DFT results

1. Ti3GeO8 (C2/m): DFT (PBEsol) formation energy from the elements -2.8 eV atom⁻¹
2. Sr2Lu2Cu2Se3S3 (Cm): optB88-vdW (remark: doubtful: it includes the strain energy of another functional's geometry) formation energy from the elements -1.7 eV atom⁻¹
3. TlFeS2 (C2/m): DFT (r2SCAN) (remark: not the ground state; doubtful) formation energy from the elements -0.3 eV atom⁻¹
4. Lu4CS3 (I4/mmm): DFT (r2SCAN) formation energy from the elements -1.8 eV atom⁻¹
5. WGe2 (I4/mmm): DFT (PBEsol) formation energy from the elements 0.0 eV atom⁻¹
6. AgTe2S (Cm): DFT (PBEsol) formation energy from the elements 0.0 eV atom⁻¹
7. Y2CuGa (P4/mmm): DFT (r2SCAN) formation energy from the elements -0.5 eV atom⁻¹
8. SrTlAlTeSe3 (Aem2): DFT (r2SCAN) formation energy from the elements -1.1 eV atom⁻¹
9. V2CrMoPt8 (Fmmm): r²SCAN+rVV10 (remark: not the ground state; doubtful) formation energy from the elements -0.5 eV atom⁻¹
10. WNi3 (I4/mmm): PET-OMat-S (machine-learned potential) formation energy from the elements -0.1 eV atom⁻¹
11. ordered In0.5Ga0.5Sb0.75As0.25 (P3m1): hybrid DFT (HSE06) formation energy from the elements -0.2 eV atom⁻¹
12. ScZrRuAu (P4mm): DFT (PBEsol) formation energy from the elements -0.6 eV atom⁻¹